First-principles data

crystal & system & functional & remark & energy change on desorption of the etch product [eV] \\
\hline
surface-fluorinated rutile-type SnO$_{2}$(110) with an areal F density of 9.3 nm⁻² & reaction SnCl3* + F* → Sn vacancy + SnFCl3(g) at a top Sn atom (originally bonded to 5 O and 1 F), cell area 1.29 nm² & RPBE//r2SCAN+rVV10 & not checked against measurements; a state may be metastable; sensitive to the slab's thickness & 0.42 \\